Simulation summary

## Ge$_{2}$SiC (Pm)
LDA results
density of states within about 0.4 eV of the Fermi energy: 0.082 states/eV per atom